Simulation summary

PbSb2Te4 [R-3m], sheet, 2 layers / HSE06 / calculated band gap 0.64 eV
cubic rubidium potassium nickel fluoride (RbKNiF6) [#216] / PBEsol / maximum zone-centre phonon frequency ω_max of the modelled cell 635.5 cm^-1 / ΔE_mix vs. Fm-3m K2NiF6 and Fm-3m Rb2NiF6 3.466 meV per atom / polycrystalline shear modulus in the Voigt-Reuss-Hill approximation 10.29 GPa / aggregate Young's modulus Y (VRH) 26.61 GPa
α-Si3N4 [P31c], Al substituting for Si (site 1 of 2), 1 in 12 / LDA (remark: doubtful) / total spin magnetic moment of the cell 0.410 μB / largest single-site spin moment (m_max) 0.122 μB
trigonal AlIn3N2As2 [#156] / MACE-MPA-0 (machine-learned potential) / ΔH_f -0.02 eV per atom
WGeSi, (110) slab, ca. 9 Å thick, outermost germanium exchanged for platinum / PBEsol / workfunction 5.07 eV
Mg3ZnS4 [P4/mmm], (110) surface, 5.1 Å film / LDA / average nearest-neighbor distance 2.462 Å / film thickness t from the outermost nuclear positions 2.791 Å / shortest interatomic distance d_min 2.343 Å
triclinic Sn3Se2S4 [#2], two-dimensional crystal, 1-layer / PBEsol+D3 / ionization potential 6.44 eV
monoclinic Ge2BiSbTe5 [#8] / SevenNet-0 (machine-learned potential) / ΔH_f -0.13 eV per atom